Computed values

We ran r²SCAN with the gap of HSE06, with independent particles on Cu2BeSiTe4 (I-4) and found that its maximum refractive index over all polarization directions at a wavelength of 1310 nm is 3.17.
When InLiK2As2 (Cmce) is calculated with r²SCAN with the gap of HSE06, with independent particles, the maximum refractive index over all polarization directions at a wavelength of 1310 nm is 2.92.
We ran r²SCAN with the gap of HSE06, with independent particles on AuInSe2 (I-42m) and found that its maximum refractive index over all polarization directions at a wavelength of 1310 nm is 2.66.
When SrBe2N2 (I4/mcm) (gap: G0W0, wavelength: 1310, height: 262) is calculated with r²SCAN with the gap of G₀W₀@r²SCAN, with independent particles, the maximum refractive index over all polarization directions at a wavelength of 1310 nm is 2.10.
When Sr4Se3S (R-3m) is calculated with r²SCAN with the gap of HSE06, with independent particles, the maximum refractive index over all polarization directions at a wavelength of 1310 nm is 2.15.
When In2MgCu2S5 (Cm) is calculated with r²SCAN with the gap of HSE06, with independent particles, the maximum refractive index over all polarization directions at a wavelength of 1310 nm is 2.58.
When Na2Cu2HfS4 (C2/m) is calculated with r²SCAN with the gap of HSE06, with independent particles, the maximum refractive index over all polarization directions at a wavelength of 1310 nm is 2.80.
We ran r²SCAN with the gap of HSE06, with independent particles on MgB9N (R-3m) and found that its maximum refractive index over all polarization directions at a wavelength of 1310 nm is 2.71.